cubic Ca2Ge (temperature: 900) was studied in a constant relaxation time in r2SCAN with spin-orbit coupling, where its intrinsic (undoped) thermoelectric power at 900 K equals -418 μV K⁻¹.